monoclinic IGZO in #10, P_O center, Ga and Zn ordered in rows, charge +2, spin 1/2, on the O site with 2 Ga and 2 Zn at a mean 2.03 Å, about C1 symmetry, nucleus: In with 6 O at 2.06 to 2.38 Å, 3.06 Å from the atom with the most spin
functional: r²SCAN on HSE06 geometries
remark: this charge is never the stable one; the isotropic part lacks core polarization
A_iso(¹¹⁵In): 91.1 MHz
axial hyperfine parameter b for indium-115 (with A∥ = a + 2b): 5.74 MHz

La6Pd13Zn4 in Im-3m, r2SCAN structure
functional: r²SCAN + spin-orbit coupling
ρλ at constant λ: 28.1 ×10⁻¹⁶ Ω m²

cubic ruthenium monosilicide in #221
functional: DFT (r2SCAN)
lattice parameter a: 2.913 Å
observed: a = 2.909 Å (CsCl type)

vacuum-separated HfO2 (100) slab containing 8 cation planes and constructed from the tetragonal structure (space group P42/nmc), indexing cell 3.6 Å × 3.6 Å × 5.2 Å, O-to-NH substitution density of 1 per 37 Å² per side
functional: LDA on r²SCAN+rVV10 geometries
remark: not checked against measurements; the film left that phase as it relaxed, and what it became depends on the search; rough, as the bare film leaves this phase
E(products) − E(reactants) per O replaced by NH when the bare slab reacts with NH3 and liberates H2O: 1.093 eV

MoF5 adsorbed on Mo/N-terminated β-Mo2N(001)
functional: r²SCAN+rVV10//rev-vdW-DF2
remark: the same calculation in rev-vdW-DF2 missed its lab check on binding energies; may include the slab's own magnetism
adsorption Gibbs free energy ΔG_ads(T, p) at T = 200 °C and p = 10 Pa, harmonic approximation: -4.81 eV
adsorption Gibbs free energy ΔG_ads(T, p) at T = 300 °C and p = 10 Pa, harmonic approximation: -4.49 eV
adsorption Gibbs free energy ΔG_ads(T, p) at T = 400 °C and p = 10 Pa, harmonic approximation: -4.18 eV

an isolated pair of neutral Ne and Tl atoms, lowest electronic state found, relative to the separate atoms
functional: scalar-relativistic LDA
remark: not checked against measurements; lacks spin-orbit coupling, which matters here
interaction energy at a separation of 0.9 Å: 159.8 eV
interaction energy at a separation of 1 Å: 103.2 eV
interaction energy at a separation of 1.1 Å: 67.06 eV
interaction energy at a separation of 1.2 Å: 42.98 eV
interaction energy at a separation of 1.3 Å: 27.63 eV
interaction energy at a separation of 1.4 Å: 17.85 eV

O at the Σ3 (111)[1-10] symmetric tilt grain boundary in fcc Rh, most stable interstitial site, one solute atom per 0.75 nm²
functional: DFT (r2SCAN)
remark: this method missed its lab check
solute segregation energy, referenced to an interstitial site in bulk Rh (negative values favour segregation): -0.04 eV

cubic silicon in #227, Si PKA, 144-atom simulation box at 0 K, one trajectory at recoil energy 14.3 eV, 4 bonded Si neighbours, knock-on along [0.84 -0.49 -1] at 15° to the direction towards one of them, Si atom 2.3 Å forward along the recoil axis and 0.6 Å off it
functional: r²SCAN molecular dynamics
time of maximum potential energy: 89.9 fs
PKA displacement magnitude Δr at maximum E_pot: 1.53 Å
closest approach between any two silicon atoms in the cell: 1.66 Å

gas-phase reaction AlH(CH3)Cl → AlCl + CH4
functional: RPBE//PBE0-D3(BJ)
remark: the same calculation in ωB97M-V missed its lab check on main-group barriers
enthalpy of activation at 298 K for a single step: 296.2 kJ mol⁻¹

the gas-phase dissociative electron attachment e⁻ + IBr → I + Br⁻
functional: ωB97M-V//ωB97X-D3(BJ)
remark: not checked against measurements
minimum energy thermochemically required for the reaction at 0 K: -1.63 eV

non-crystalline Ga-Zn oxide of metal composition Ga:Zn = 1:5, O atom (neighbours Zn at 1.93 Å (which has 4 O), Zn at 1.94 Å (4 O), Zn at 1.96 Å (4 O), Zn at 2.06 Å (5 O); 3.55 Å from the defect) at an O vacancy (charge 0; the missing O was bonded to 4 Zn; nearest metals Zn at 1.5 Å, Zn at 1.6 Å, Zn at 2.3 Å, Zn at 2.4 Å and Zn at 3.6 Å)
functional: LAK on r²SCAN geometries
remark: such values missed their lab check; a learned potential made the glass
¹⁷O C_Q: -2.08 MHz
asymmetry parameter η of the electric field gradient tensor: 0.79

the gas-phase dissociation SiH2(tBu) → SiH2 + tBu
functional: ωB97M-V//ωB97X-D3(BJ)
remark: not checked against measurements
BDE(0 K): 2.22 eV